First-principles data

| crystal | case | functional | remark | result |
|---|---|---|---|---|
| slab model of the antipolar orthorhombic Pbca Hf0.5Zr0.5O2 (001) surface (free-standing, 6 cation layers) | indexed on a 10.0 × 5.2 × 5.1 Å cell, Hf and Zr in alternate planes, with 2 × (O replaced by NH) on each face per 53 Å² cell | r2SCAN+rVV10 | not checked against measurements | average nearest-neighbour bond length in cation plane 1 counted inwards from the surface (mean of upper and lower faces) 2.074 angstrom; average nearest-neighbour bond length in cation plane 2 counted inwards from the surface (mean of upper and lower faces) 2.144 angstrom; average nearest-neighbour bond length in cation plane 3 counted inwards from the surface (mean of upper and lower faces) 2.141 angstrom |
| (101)-oriented α-cristobalite SiO2 with 4.9 single surface silanol groups per square nanometer | etch step (*O)3SiBr + HCl(g) → (*O)2SiBrCl + *OH (HCl breaking the Si-O back bond), 1.63 nm² cell | transition-state theory on r2SCAN+rVV10 | this method missed its lab check on barriers | log base 10 of the per-second reaction rate constant of the adsorbed species at 25 °C -20.2; log base 10 of the per-second reaction rate constant of the adsorbed species at 250 °C -6.4; log base 10 of the per-second reaction rate constant of the adsorbed species at 600 °C 0.9 |
| surface reaction CH3CH(CH3)OH* → CH3CH(CH3)O* + H* over Rh(111) at a Me-amd coverage of 2.5 per nm² | 1.57 nm² cell, Me-amd: N,N'-dimethylacetamidinate | rev-vdW-DF2 | - | d(O–H) at the transition state for the bond being cleaved 1.53 angstrom; ν‡ (magnitude of the imaginary frequency, fixed slab) 433 cm^-1; net QTAIM charge on the adsorbate in the transition state -0.34 e; zero-point energy contribution to the forward activation barrier -0.21 eV |
| CdTe | titanium in an interstitial position | r2SCAN+rVV10 | the spin is unsure; a lower state may be missing | N_unpaired (q = +3) 1; N_unpaired (q = +2) 2; N_unpaired (q = +1) 3; Ti site-projected magnetic moment inside the PAW augmentation sphere, defect charge +3 0.93 μB; Ti site-projected magnetic moment inside the PAW augmentation sphere, defect charge +2 1.64 μB; Ti site-projected magnetic moment inside the PAW augmentation sphere, defect charge +1 2.03 μB |